[GGA-PBEsol] Cr₄MoSc in No. 216: Poisson's ratio (Hill average) = 0.338
[HSE] Al₃MoW₂N₆ in No. 156, In atom occupying a Mo lattice site (In_Mo), substituted fraction x = 1/4 (remark: doubtful: the cells may differ in a second way, such as a distortion that only some of them made, so their differences needn't come from the stated change): density of states within about 0.4 eV of the Fermi level = 0.158 states/eV per atom, spin polarisation near the Fermi level = -20.70 %, net spin moment of the cell = 3.747 μB, largest spin moment on one atom = 0.441 μB